Simulation summary

[HSE06 on r2SCAN+rVV10 geometries] MoS₂ (2H polytype, P63/mmc) containing 7.7×10²⁰ Nb atoms per cm³ on 4.17% of its Mo lattice sites, layered bulk crystal, periodic neutral dopants, pristine r2SCAN+rVV10 cell, no SOC (remark: this method missed its lab check): theoretical change in Eg on adding as many holes to the undoped host in jellium = -0.056 eV, hole optical effective mass (undoped host, same hole concentration, jellium background) = 0.774 mₑ, unscreened ħω_p (undoped host, same hole concentration in jellium) = 1.17 eV
[r2SCAN+rVV10] clean Cu(111), surface Cu atom (bonded to H and 9 Cu, and to Si of the adsorbate; 0.1 Å above the adsorbate-free surface's top heavy atom; one of 2 alike) beside intact adsorbed SiH4, adsorbed at an areal density of 1.14/nm²: interatomic distance between bonded Cu and H atoms = 1.61 Å, Cu-Cu bond length (min) = 2.51 Å, maximum Cu–Cu bond length = 2.57 Å, surface–adsorbate Cu–Si bond length = 2.36 Å
[r2SCAN+rVV10] α-cristobalite SiO₂(101) with a single-silanol density of 4.9 nm⁻², band of the bend of OH bonded to Si (mixed with the Si-O stretch of OH bonded to Si; 2 modes per cell) at the reacting site before the step O-HfCl3* + NH3 → O-HfCl2(NH2)* + HCl (earlier: HfCl4 binds at O-H and loses Cl as HCl), cell area 1.6 nm² (remark: not checked against measurements): IR intensity per cell with the field normal to the surface = 93 km/mol
[harmonic transition-state theory on rev-vdW-DF2] reaction 2 NH* → NH2* + N* on Mo/N-terminated β-Mo2N(001) (remark: this method missed its lab check on barriers; a much lower path may exist): log10 of the forward rate constant in s⁻¹ at 200 °C, per site at unit coverages = -9.7, log10 of the forward rate constant in s⁻¹ at 300 °C, per site at unit coverages = -5.7, log10 of the forward rate constant in s⁻¹ at 400 °C, per site at unit coverages = -3.0, log10 of the reverse rate constant in s⁻¹ at 300 °C, per site at unit coverages = -3.6
[r2SCAN+rVV10//rev-vdW-DF2] the reaction CHCHCHCCCHO* + O* → CCHCHCCCHO* + OH* on Ir(211) (remark: not checked against measurements): ΔEr (each adsorbed species calculated separately) = -0.18 eV
[HISS] H_i in a-In-Ga-O (In:Ga = 3:1), 180-atom cell, configuration 2 (remark: a learned potential made the glass; the activation energy is too high, to judge by measurements): long-range diffusion barrier relative to the most stable site, q = +1 = 1.26 eV
[r2SCAN meta-GGA] baddeleyite (zirconium oxide), Hg atom occupying a Zr lattice site, spin magnetic moments of 0 and 1 μB in charge states 0 and -1, respectively, metastable in charge state -1 (remark: one charge is never the lowest (negative U); such values missed their lab check): relaxation energy in charge state -1, from the equilibrium geometry of charge state 0 = 3.86 eV
[RPBE//rev-vdW-DF2] the reaction TiCl2* + H* → TiCl* + HCl* on Si/Ti-terminated C54-TiSi2(131) (axes a < b < c) (remark: freeing the products takes more than this barrier; the saddle is mainly another motion than the bond's breaking; a reactant or product has no intact minimum): activation energy Ea (reference: reactants adsorbed separately) = 2.84 eV
[r2SCAN+rVV10] anatase-type TiO₂ containing 2 interstitial H and 2 Ti-site Ga for every 8 formula units, most stable of the configurations tested, unstressed, P21 space group (remark: not checked against measurements): Ga effective coordination number = 5.9, max. Ga displacement from ideal site = 0.08 Å, max. O displacement from ideal site = 0.57 Å, mean distance between hydrogen and its coordinating neighbours = 0.996 Å, smallest nearest-neighbor distance around H = 0.996 Å, H effective coordination number = 1
[RPBE//rev-vdW-DF2] the reaction AlHBr* → AlBr* + H* on Al/Sc-terminated Al3Sc(111): forward activation barrier from the adsorbed reactant = 0.33 eV
[ωB97M-V/SMD//B3LYP-D4 with no outer waters] [CoF₂(OH)(H₂O)₃] species in an aqueous medium, six-coordinate octahedral, total spin 0 (remark: a closed shell was kept, though an open one is lower): lowest Co–F Wiberg bond index = 0.37, highest cobalt–fluorine Wiberg bond order = 0.38, Wiberg index for the cobalt–hydroxide bond = 0.58, lowest Co–OH2 Wiberg bond index = 0.23, highest Wiberg bond index (WBI) between Co and a coordinated water molecule = 0.32
[HSE06 on r2SCAN geometries] amorphous In-Ga-Zn oxide (In:Ga:Zn = 10:1:1), O atom (bonded to 3 In; 2.70 Å from the defect) (the lower in coupling of 2 such) at an O vacancy (charge 0; the missing O was bonded to 3 In; nearest metals In at 1.8 Å, In at 2.3 Å, In at 2.3 Å, In at 3.1 Å and In at 3.6 Å) (remark: such values missed their lab check; a learned potential made the glass; it may ionize in a larger cell): C_Q(¹⁷O) = 5.19 MHz